Simulation summary

[PBEsol+D3(BJ)] Al2 As4 Ga2 In1 P1 (No. 8) (remark: doubtful: it includes the strain energy of another functional's geometry): energy of mixing from In3Al2PAs4 and Ga3Al2PAs4 in the Cm structure = 5.621 meV/atom